Simulation summary

Crystal, System, Functional, Remark, Result
clean (0001) surface of ruthenium, "surface Ru atom (bonded to 9 Ru, and to 2 C of the adsorbate; 0.1 Å above the adsorbate-free surface's top heavy atom; one of 3 alike) beside intact adsorbed benzaldehyde, adsorption density 0.99 nm⁻²", RPBE ΔSCF on r²SCAN+rVV10 geometries, "its lab check passed, but had no case like this", "core-level Ru 3d5/2 binding energy (from the Fermi level, calibrated to one measured line) 279.71 eV; core-level Ru 3d5/2 binding-energy shift (relative to the substrate's own line) -0.29 eV"
pristine RuAl(110), "surface Ru atom (bonded to H, 6 Al and 4 Ru, and to 2 C of the adsorbate; 0.2 Å above the adsorbate-free surface's top heavy atom; one of 2 alike) beside reacted GaEt3 (split into C2H5Ga (on Al and Ru) and 2 × C2H5 (on Ru)), adsorption density 1.00 nm⁻²", r²SCAN ΔSCF on r²SCAN+rVV10 geometries, "its lab check passed, but had no case like this; its calibration, in a metal, may not carry over; other products may be lower", "core-level Ru 3d5/2 binding energy (from the Fermi level, calibrated to one measured line) 279.15 eV"